Computed values

With DFT (r2SCAN), we obtain for RhNi6Co2 (#12) a ρλ product along the least favorable axis of 9.13 ×10⁻¹⁶ Ω m² and a degree of spin polarization of the current of 50 %.
With DFT (r2SCAN), we obtain for Al2ZnCu4Hf (#166) a ρλ product along the least favorable axis of 13.9 ×10⁻¹⁶ Ω m².
With DFT (r2SCAN), we obtain for GaSrSi (#187) a ρλ product along the least favorable axis of 35.8 ×10⁻¹⁶ Ω m².
With DFT (r2SCAN), we obtain for Zr3ON (#148) a ρλ product along the least favorable axis of 23.7 ×10⁻¹⁶ Ω m².
With DFT (r2SCAN), we obtain for Zn2Tm (#74) a ρλ product along the least favorable axis of 19.1 ×10⁻¹⁶ Ω m².
With DFT (r2SCAN), we obtain for Ni3Ga (P63/mmc) a ρλ product along the least favorable axis of 26.0 ×10⁻¹⁶ Ω m².
With DFT (r2SCAN), we obtain for SrIr2InSn (P4/nmm) a ρλ product along the least favorable axis of 25.4 ×10⁻¹⁶ Ω m².
Calculations on Pt2La7Ge2 (#44) with DFT (r2SCAN) yield a ρλ product along the least favorable axis of 55.3 ×10⁻¹⁶ Ω m² and a degree of spin polarization of the current of 44 %.
Calculations on PtIr3V2 (#65) with DFT (r2SCAN) yield a ρλ product along the least favorable axis of 13.0 ×10⁻¹⁶ Ω m² and a degree of spin polarization of the current of 18 %.
With DFT (r2SCAN), we obtain for BiFe2Sc6 (#71) a ρλ product along the least favorable axis of 64.8 ×10⁻¹⁶ Ω m² and a degree of spin polarization of the current of 8 %.
With DFT (r2SCAN), we obtain for AuPdSc (#107) a ρλ product along the least favorable axis of 14.0 ×10⁻¹⁶ Ω m².
With DFT (r2SCAN), we obtain for CuAg4Ga2 (Cmmm) a ρλ product along the least favorable axis of 21.8 ×10⁻¹⁶ Ω m².